{"compound": "CaYCr2O6", "space_group": "Pmn21, orthorhombic", "method": "PBE+U", "largest spin moment on one atom [μB]": 2.610}
{"compound": "MnTe", "space_group": "P63/mmc, hexagonal", "system": "under 3 GPa pressure", "method": "DFT (r2SCAN)", "largest spin moment on one atom [μB]": 4.241, "measured": "MnTe (NiAs type, P63/mmc) at ambient pressure: ordered moment 5 μB (for Mn)"}
{"compound": "LiCaNi2Ga2", "space_group": "Cmcm", "method": "DFT (PBE)", "largest spin moment on one atom [μB]": 0.000}
{"compound": "Sr2VAs2O9", "space_group": "Cc", "method": "PBE+U", "largest spin moment on one atom [μB]": 1.060}
{"compound": "RuFeCl6", "system": "atomically thin sheet", "method": "AM05", "largest spin moment on one atom [μB]": 3.756}
{"compound": "LaCeBr6", "space_group": "P-6", "method": "DFT (r2SCAN)", "largest spin moment on one atom [μB]": 0.962}
{"compound": "K3Cu2NiF9", "space_group": "P4/mmm, tetragonal", "method": "PBE+U", "largest spin moment on one atom [μB]": 1.850}
{"compound": "Ag2Ni5Ge4O14", "space_group": "P-1", "method": "DFT (r2SCAN)", "largest spin moment on one atom [μB]": 1.690}
{"compound": "TiCrO4", "space_group": "Pmn21, orthorhombic", "method": "hybrid DFT (HSE06)", "largest spin moment on one atom [μB]": 1.736}
{"compound": "PbFePO5", "space_group": "C2/m, monoclinic", "method": "DFT (r2SCAN)", "largest spin moment on one atom [μB]": 4.090}
{"compound": "NiTe", "space_group": "P63/mmc", "system": "on the lattice of TiTe", "method": "DFT (PBE)", "largest spin moment on one atom [μB]": 0.000}
{"compound": "Cr21Fe2C6", "space_group": "Fm-3m, cubic", "method": "DFT (PBE)", "largest spin moment on one atom [μB]": 1.780}
{"compound": "AgCuCo2F6", "space_group": "P21/m, monoclinic", "method": "PBE+U", "largest spin moment on one atom [μB]": 2.780}
{"compound": "AgV3Co2O8", "space_group": "P-1, triclinic", "method": "DFT (r2SCAN)", "largest spin moment on one atom [μB]": 2.630}
{"compound": "Cd5MnSe2Te4", "space_group": "Cm, monoclinic", "method": "DFT (LDA)", "largest spin moment on one atom [μB]": 4.074}
{"compound": "CuFeV4O12", "space_group": "P-1, triclinic", "system": "uniaxially strained by -0.5% along [100]", "method": "DFT (LDA)", "largest spin moment on one atom [μB]": 3.385, "energy relative to the unstrained cell [meV/atom]": 0.029, "uniaxial stress, positive in tension [GPa]": -0.237}